First-principles data

LaPt3Ga4 (P4/mmm, No. 123) / DFT-r2SCAN / mean Bader basin volume V_Bader of La 21.4 Å3 / mean Bader basin volume V_Bader of Pt 24.5 Å3 / mean Bader basin volume V_Bader of Ga 14.1 Å3
Hf3Pt4 (R-3, No. 148) / DFT-r2SCAN / mean Bader basin volume V_Bader of Hf 12.4 Å3 / mean Bader basin volume V_Bader of Pt 21.8 Å3